formula; case; functional; remark; ETS − E(separated reactants) [eV]; Ea from the adsorbed state [eV]
a-SiO2 with a surface OH coverage of 4.1 per nm²; "reaction O-[C2H6ClSi]* + MoCl5 → O-MoCl4* + [C2H6ClSi]Cl at a full inhibitor layer of dichlorodimethylsilane (bound by SiMe2Cl2 + H* → SiC2H6Cl* + HCl; 2.8 per nm²), less one molecule per cell,, surface cell area 1.45 nm²"; optB88-vdW//r2SCAN+rVV10; "not checked against measurements; from a constrained structure, not a true saddle; one patch of a glass that a learned potential made; the slab has a lower form; the true top may be higher"; 0.43; 1.29